## subsurface interstitial B under the Si-terminated TaSi2(10-12) surface, 1.0 B atoms/nm², most stable site up to 2.15 Å deep
rev-vdW-DF2 results
maximum relaxation distance of any host atom: 0.54 Å
host-lattice distortion energy E_dist: 1.02 eV

## saddle point for N migration into the Ru(0001) surface, 5.2 nitrogen adatoms per square nanometer (3 per cell), all left on the surface but the most weakly bound, which is between its best surface site and its best buried site no deeper than 2.15 Å
rev-vdW-DF2 results
largest shift in a host atom's position caused by all nitrogen atoms in the cell: 0.84 Å
host-lattice strain energy per cell due to all N atoms: 2.44 eV

## interstitial H atom in the subsurface layers of the Ni/Si-terminated NiSi(111) slab, axes b < a < c, the most weakly bound atom of an adsorbed layer of 10.4 H atoms/nm² (8 per cell), with the others left on the surface, most stable site up to 2.15 Å deep
rev-vdW-DF2 results
largest shift in a host atom's position caused by all hydrogen atoms in the cell: 1.37 Å
host-lattice strain energy per cell due to all H atoms: 1.26 eV

## subsurface interstitial O under the Si-terminated C54-TiSi2(111) surface, axes a < b < c, 1.5 O atoms/nm², most stable site up to 2.15 Å deep
rev-vdW-DF2 results
remark: the clean surface is partly reconstructed
maximum relaxation distance of any host atom: 0.47 Å
host-lattice distortion energy E_dist: 0.80 eV